We ran B3LYP on substitutional Lu on the Sc site (site 2 of 2) in YSc$_4$In$_3$N$_8$ in No. 10 (1 of 12 replaced) and found that its computed largest energy gap near the Fermi level is 2.599 eV and its computed E$_{gap}$ (HOMO-LUMO) is 2.599 eV.